Calculated properties

When a polar o-phase (Pca21) ZrO2 (011) film with 8 layers of metal ions and vacuum on both sides (polarized along c, with Cl⁻ and H⁺ adsorbed on the positive and negative surfaces respectively, each at a coverage of 1 per 38 Å²) is calculated with LDA on r2SCAN+rVV10 geometries (remark: not checked against measurements; sensitive to the arrangement of H), the vacuum level at the polarization's positive face minus that at its negative face is 2.40 eV. When a polar o-phase (Pca21) HfO2 (011) film with 8 layers of metal ions and vacuum on both sides (polar axis: c, biaxial strain: -1.5%, adsorbates per 36 Å² cell: 1 OH⁻ (positive face) + 1 H⁺ (negative face)) is calculated with HSE06 on r2SCAN+rVV10 geometries (remark: not checked against measurements; sensitive to the arrangement of H), the vacuum level at the polarization's positive face minus that at its negative face is 1.12 eV.